Calculated properties

crystal & functional & remark & result \\
\hline
amorphous Si46Al29Zr25 oxide & r2SCAN with HSE06's shift & a learned potential made the glass & theoretical optical gap E$_{opt}$ from Tauc extrapolation 5.698 eV; index of refraction (n) for 633 nm light 1.730 \\
glassy HfO$_{2}$–Ta$_{2}$O$_{5}$–La$_{2}$O$_{3}$ (78.8 mol% HfO$_{2}$, 13.9 mol% Ta$_{2}$O$_{5}$, 7.3 mol% La$_{2}$O$_{3}$) & r2SCAN with HSE06's shift & a learned potential made the glass & theoretical optical gap E$_{opt}$ from Tauc extrapolation 5.022 eV; index of refraction (n) for 633 nm light 2.087 \\
glassy Ge$_{30}$Se$_{53}$S$_{17}$ (at.%) & r2SCAN with HSE06's shift & a learned potential made the glass; this method failed a lab check: Tauc gap, between like materials & theoretical optical gap E$_{opt}$ from Tauc extrapolation 1.735 eV \\
amorphous Hf73Ta20Al7 oxide & r2SCAN with HSE06's shift & a learned potential made the glass & theoretical optical gap E$_{opt}$ from Tauc extrapolation 4.870 eV; index of refraction (n) for 633 nm light 2.085 \\
glassy ZrO$_{2}$–Al$_{2}$O$_{3}$–Ta$_{2}$O$_{5}$ (85.7 mol% ZrO$_{2}$, 8.6 mol% Al$_{2}$O$_{3}$, 5.7 mol% Ta$_{2}$O$_{5}$) & r2SCAN with HSE06's shift & a learned potential made the glass & theoretical optical gap E$_{opt}$ from Tauc extrapolation 5.124 eV; index of refraction (n) for 633 nm light 2.107 \\
glassy La$_{2}$O$_{3}$–ZrO$_{2}$ (90.5 mol% La$_{2}$O$_{3}$, 9.5 mol% ZrO$_{2}$) & r2SCAN with HSE06's shift & a learned potential made the glass & theoretical optical gap E$_{opt}$ from Tauc extrapolation 4.851 eV; index of refraction (n) for 633 nm light 2.074 \\